Ga1 Ni2 Sb1 Zr2 (I-42d, No. 122)
functional: DFT (r2SCAN)
in-plane (ab) electron effective mass: 0.66 m_0
effective mass of electrons along the crystallographic c axis: 0.76 m_0

Se3 V1 (P21/m, No. 11)
functional: r2SCAN+rVV10
effective electron mass at 2° to the a direction: 0.37 m_0
effective electron mass in the b direction: 1.2 m_0
me* at 2° from the ab-plane normal: 18 m_0

CaVMoO6 (Cc)
functional: r2SCAN+U
electron m* (∥ a): 4.5 m_0
effective electron mass in the b direction: 11 m_0

Li3Sc3TcO8 (R-3m)
functional: DFT (r2SCAN)
in-plane (ab) electron effective mass: 1.9 m_0
effective mass of electrons along the crystallographic c axis: 3.5 m_0

Bi3 Mg2 Ni3 V1 (Cc, No. 9)
functional: DFT (r2SCAN)
me* at 8° from [10−1]: 2.4 m_0
me* at 7° from [101]: 3.7 m_0
effective electron mass in the b direction: 4.0 m_0

Tl2MnZr2Se6 (C2/m)
functional: r2SCAN+rVV10
electron m* (∥ a): 0.45 m_0
effective electron mass in the b direction: 1.8 m_0
effective electron mass along c*: 2.5 m_0

B1 Na1 O8 S2 (P2/c, No. 13)
functional: DFT (r2SCAN)
me* at 6° from the ab-plane normal: 0.58 m_0
effective electron mass in the b direction: 0.60 m_0
effective electron mass at 6° to the a direction: 0.62 m_0

Ag1 B1 S2 (R3c, No. 161)
functional: DFT (r2SCAN)
in-plane (ab) electron effective mass: 2.1 m_0
effective mass of electrons along the crystallographic c axis: 1.5 m_0

LuAlO3 (P63/mmc)
functional: DFT (r2SCAN)
in-plane (ab) electron effective mass: 0.36 m_0
effective mass of electrons along the crystallographic c axis: 0.48 m_0

C14H22N8O12 (P-1, No. 2)
functional: r2SCAN+rVV10
effective electron mass at 3° to the a direction: 3.4 m_0
electron effective mass m* along a direction tilted 7° from the reciprocal axis b*: 20 m_0

OsBr2Cl2 (Cmmm)
functional: r2SCAN+rVV10
electron m* (∥ a): 2.0 m_0
effective mass of electrons along the crystallographic c axis: 2.8 m_0
effective electron mass in the b direction: 6.3 m_0

Cs4 Fe2 O5 (C2/c, No. 15)
functional: r2SCAN+U
me* at 3° from [101]: 0.86 m_0
effective mass of electrons in the [10−1] direction: 1.3 m_0
effective electron mass in the b direction: 3.6 m_0